Simulation summary

Ba1 Nb4 O6 in P4/mmm
functional: r2SCAN
current spin polarization P (majority minus minority): 0.00 %
min. plasma freq. over all directions: 2.89 eV
maximum directional plasma frequency ωp,max: 3.37 eV
ρλ product: 24.6 10⁻¹⁶ Ω m²
resistivity × electron MFP, best axis: 23.8 10⁻¹⁶ Ω m²
ρ0λ along the worst transport axis: 26.3 10⁻¹⁶ Ω m²

S3 Sn1 Ta1 in Pnma
functional: r2SCAN
current spin polarization P (majority minus minority): 0.00 %
min. plasma freq. over all directions: 0.81 eV
maximum directional plasma frequency ωp,max: 3.54 eV
ρλ product: 37.3 10⁻¹⁶ Ω m²
resistivity × electron MFP, best axis: 15.0 10⁻¹⁶ Ω m²
ρ0λ along the worst transport axis: 190.3 10⁻¹⁶ Ω m²

ordered CuIn₁.₅Al₀.₅ in P4/nmm
functional: r2SCAN
current spin polarization P (majority minus minority): 0.00 %
min. plasma freq. over all directions: 6.83 eV
maximum directional plasma frequency ωp,max: 7.60 eV
ρλ product: 10.7 10⁻¹⁶ Ω m²
resistivity × electron MFP, best axis: 10.0 10⁻¹⁶ Ω m²
ρ0λ along the worst transport axis: 12.3 10⁻¹⁶ Ω m²

Au3 Sn1 in Pm3̄m
functional: r2SCAN
current spin polarization P (majority minus minority): 0.00 %
min. plasma freq. over all directions: 7.28 eV
maximum directional plasma frequency ωp,max: 7.28 eV
ρλ product: 10.3 10⁻¹⁶ Ω m²
resistivity × electron MFP, best axis: 10.3 10⁻¹⁶ Ω m²
ρ0λ along the worst transport axis: 10.3 10⁻¹⁶ Ω m²

KBaIn2Nb4O12 in R-3m
functional: r2SCAN
current spin polarization P (majority minus minority): 0.00 %
min. plasma freq. over all directions: 2.90 eV
maximum directional plasma frequency ωp,max: 2.90 eV
ρλ product: 30.1 10⁻¹⁶ Ω m²
resistivity × electron MFP, best axis: 30.0 10⁻¹⁶ Ω m²
ρ0λ along the worst transport axis: 30.4 10⁻¹⁶ Ω m²

YTe2S in Cmcm
functional: r2SCAN+rVV10
current spin polarization P (majority minus minority): 0.00 %
root-mean-square Fermi speed ⟨v_F²⟩^(1/2): 17.52 10⁵ m/s
min. plasma freq. over all directions: 0.31 eV
ρλ product: 18.8 10⁻¹⁶ Ω m²
resistivity × electron MFP, best axis: 12.1 10⁻¹⁶ Ω m²
ωp (E ∥ a): 8.10 eV

CuZn2Ga in Pmm2
functional: r2SCAN+rVV10
current spin polarization P (majority minus minority): 0.00 %
root-mean-square Fermi speed ⟨v_F²⟩^(1/2): 12.14 10⁵ m/s
min. plasma freq. over all directions: 6.94 eV
ρλ product: 9.9 10⁻¹⁶ Ω m²
resistivity × electron MFP, best axis: 7.7 10⁻¹⁶ Ω m²
ρ0λ along the worst transport axis: 12.4 10⁻¹⁶ Ω m²

Cu5 Te4 in P4mm
functional: r2SCAN
current spin polarization P (majority minus minority): 0.00 %
min. plasma freq. over all directions: 3.16 eV
maximum directional plasma frequency ωp,max: 4.18 eV
ρλ product: 17.5 10⁻¹⁶ Ω m²
resistivity × electron MFP, best axis: 15.2 10⁻¹⁶ Ω m²
ρ0λ along the worst transport axis: 24.9 10⁻¹⁶ Ω m²

nickel monogermanide in Cmcm
functional: r2SCAN
current spin polarization P (majority minus minority): 0.00 %
min. plasma freq. over all directions: 4.87 eV
maximum directional plasma frequency ωp,max: 6.63 eV
ρλ product: 9.1 10⁻¹⁶ Ω m²
resistivity × electron MFP, best axis: 7.6 10⁻¹⁶ Ω m²
ρ0λ along the worst transport axis: 14.3 10⁻¹⁶ Ω m²

niobium disulphide in R3̄m
functional: r2SCAN
current spin polarization P (majority minus minority): 0.00 %
min. plasma freq. over all directions: 1.59 eV
maximum directional plasma frequency ωp,max: 5.20 eV
ρλ product: 13.5 10⁻¹⁶ Ω m²
resistivity × electron MFP, best axis: 9.6 10⁻¹⁶ Ω m²
ρ0λ along the worst transport axis: 66.4 10⁻¹⁶ Ω m²

Pd3 Sc1 Ti1 in I4mm
functional: r2SCAN
current spin polarization P (majority minus minority): 0.00 %
min. plasma freq. over all directions: 2.24 eV
maximum directional plasma frequency ωp,max: 4.43 eV
ρλ product: 14.9 10⁻¹⁶ Ω m²
resistivity × electron MFP, best axis: 11.4 10⁻¹⁶ Ω m²
ρ0λ along the worst transport axis: 40.1 10⁻¹⁶ Ω m²

Li5Ir4F in R-3m
functional: r2SCAN+rVV10
current spin polarization P (majority minus minority): 0.00 %
root-mean-square Fermi speed ⟨v_F²⟩^(1/2): 6.78 10⁵ m/s
min. plasma freq. over all directions: 0.04 eV
ρλ product: 9.1 10⁻¹⁶ Ω m²
resistivity × electron MFP, best axis: 6.0 10⁻¹⁶ Ω m²
maximum directional plasma frequency ωp,max: 8.32 eV

312 MAX phase Ti₃GeC₂
functional: r2SCAN
current spin polarization P (majority minus minority): 0.00 %
min. plasma freq. over all directions: 4.10 eV
maximum directional plasma frequency ωp,max: 4.38 eV
ρλ product: 15.5 10⁻¹⁶ Ω m²
resistivity × electron MFP, best axis: 14.8 10⁻¹⁶ Ω m²
ρ0λ along the worst transport axis: 17.0 10⁻¹⁶ Ω m²

Y3Te4 in R-3m
functional: r2SCAN
current spin polarization P (majority minus minority): 0.00 %
min. plasma freq. over all directions: 0.79 eV
maximum directional plasma frequency ωp,max: 3.03 eV
ρλ product: 43.6 10⁻¹⁶ Ω m²
resistivity × electron MFP, best axis: 30.1 10⁻¹⁶ Ω m²
ρ0λ along the worst transport axis: 434.8 10⁻¹⁶ Ω m²

Cs6PdH2 in P-3m1
functional: r2SCAN+rVV10
current spin polarization P (majority minus minority): 4 %
root-mean-square Fermi speed ⟨v_F²⟩^(1/2): 4.01 10⁵ m/s
min. plasma freq. over all directions: 0.83 eV
ρλ product: 53.9 10⁻¹⁶ Ω m²
resistivity × electron MFP, best axis: 38.4 10⁻¹⁶ Ω m²
ρ0λ along the worst transport axis: 277.4 10⁻¹⁶ Ω m²